Computed values

Task: estimate the DFT-PBEsol result for tetragonal Ti3VCo4 (space group No. 123).
Answer: C13 154.2 GPa, C33 255.7 GPa, C44 69.78 GPa, largest atomic spin magnetic moment 1.080 μB, ν_VRH 0.351 and vL (polycrystal) 6.176 km/s

Task: estimate the DFT-PBEsol result for trigonal TaWN (space group No. 156).
Answer: C13 290.5 GPa, C33 455.1 GPa, C44 114.1 GPa, ν_VRH 0.354, vL (polycrystal) 5.238 km/s and shear sound speed (polycrystalline) 2.491 km/s